{"formula": "L12 Mn3Ge", "sg": "Pm-3m", "case": "(110) surface, ending in MnGe over 2 Mn and, on the other side, ending in 2 Mn over MnGe", "xc": "r2SCAN", "average surface energy [J/m²]": 1.57, "mean direction-averaged surface stress (tensile positive) [N/m]": 0.9}
{"formula": "Lu0.75In1.25O3", "sg": "Ia-3", "case": "random solid solution", "xc": "r2SCAN", "ΔHf [eV/atom]": -2.6}
{"formula": "bixbyite In2O3", "sg": "Ia-3", "case": "nearest-neighbor Zn_In–V_In pair", "xc": "HSE06", "remark": "the host may rearrange around Zn_In–v_In(+2); the host may rearrange around Zn_In(+1); v_In(+2) can rearrange into a lower defect; the host may rearrange around v_In(+2)", "complex binding energy (positive = bound) for Fermi level at the host's own trapped hole's level [eV]": 0.67}
{"formula": "NdRhIn5", "sg": "P4/mmm", "case": "neutral Rh vacancy, Rh-rich", "xc": "r2SCAN", "formation enthalpy [eV]": 2.1}
{"formula": "SrSi6N8", "sg": "Imm2", "case": "P_N center, crystallographic site 4c, frac. coords. [0.21, 0, 0.56]", "xc": "r2SCAN with HSE06 band edges", "emission FWHM at room temperature for electron capture in charge state +1 [eV]": 0.58}
{"formula": "Ag3BiSe4", "sg": "C2/m", "case": "V_Se[0] center, 4h site at (0, 0.24, 0.5), Se-rich conditions", "xc": "r2SCAN", "E_f (unrelaxed) [eV]": 1.24, "net magnetic moment change Δμ [μB]": 0.0}
{"formula": "Lu2ZrO5", "sg": "Cmcm", "case": "Hf_Lu center", "xc": "r2SCAN with HSE06 band edges", "zero-phonon line for hole capture in charge state 0 [eV]": 5.10, "Franck–Condon shift for hole capture at charge 0 [eV]": 0.97, "mean phonon energy ħω for hole capture at q = 0 [meV]": 74, "lower-bound Huang-Rhys factor for capture of a hole by the defect with charge 0": 13.1, "classical barrier height Eb for nonradiative h⁺ capture at q = 0 [eV]": 4.38, "PL band maximum ħω_max for radiative capture of a VBM hole in charge state 0 [eV]": 4.13}
{"formula": "BeGeN2", "sg": "Pna21", "case": "Li_Be center, μi fixed by the host's decomposition phases", "xc": "r2SCAN with HSE06 band edges", "remark": "further charges may be stable", "formation energy E_f of the defect with charge 0 for a Fermi level at the top of the valence band [eV]": 2.71, "formation energy E_f of the defect with charge -1 for a Fermi level at the top of the valence band [eV]": 3.46}
{"formula": "BaAl4O7", "sg": "Pmn21", "case": "O_i center", "xc": "DD-RSH-CAM", "charge-state transition level (1+/0) referenced to the VBM [eV]": 2.37, "donor ionization energy (1+/0) [eV]": 6.01, "charge-state transition level (0/2-) referenced to the VBM [eV]": 4.26, "charge-state transition level (0/2-) under the CBM [eV]": 4.12}
{"formula": "smirnite (Bi2O2(TeO3))", "case": "F_O center, crystallographic site 4c, frac. coords. [0.21, 0.25, 0.35]", "xc": "r2SCAN+rVV10 with HSE06 band edges", "charge-state transition level (1+/1-) referenced to the VBM [eV]": 2.73, "charge-state transition level (1+/1-) under the CBM [eV]": 0.41}
{"formula": "melilite-type Sr2ZnSi2O7", "case": "H_i center, at the defect's most favorable μ limit", "xc": "r2SCAN with HSE06 band edges", "formation energy E_f of the defect with charge +1 for a Fermi level at the top of the valence band [eV]": -1.65, "formation energy E_f of the defect with charge -1 for a Fermi level at the top of the valence band [eV]": 5.95}
{"formula": "ordered Cd0.5Zn0.5S", "sg": "P-4m2", "case": "(001) facet, a half layer of Cd termination above S, from the bulk band edges", "xc": "r2SCAN", "conduction band minimum below the vacuum level [eV]": 3.6}
{"formula": "GeAs2Te4", "sg": "R-3m", "case": "Te vacancy, site 6c at 0 0 0.13", "xc": "r2SCAN+rVV10 with HSE06 band edges", "remark": "further charges may be stable", "charge-state transition level (2+/0) referenced to the VBM [eV]": 0.27, "charge-state transition level (2+/0) under the CBM [eV]": 0.17}
{"formula": "chalcopyrite ZnSiAs2", "sg": "I-42d", "case": "Nd_Zn center", "xc": "r2SCAN with HSE06 band edges", "remark": "4f levels left out", "charge-state transition level (1+/0) referenced to the VBM [eV]": 1.49, "donor ionization energy (1+/0) [eV]": 0.28, "acceptor ionization energy (0/1-) [eV]": 1.58, "charge-state transition level (0/1-) under the CBM [eV]": 0.19}
{"formula": "MnGeTe4", "sg": "P2/m", "xc": "r2SCAN+rVV10", "total magnetic moment per atom [μB/atom]": 0.5}
{"formula": "LaCuOSe", "sg": "P4/nmm", "case": "V_O center, at the defect's most favorable μ limit", "xc": "r2SCAN with HSE06 band edges", "remark": "further charges may be stable", "formation energy E_f of the defect with charge +2 for a Fermi level at the top of the valence band [eV]": 0.40, "formation energy E_f of the defect with charge +1 for a Fermi level at the top of the valence band [eV]": 1.34, "formation energy E_f of the defect with charge 0 for a Fermi level at the top of the valence band [eV]": 3.25}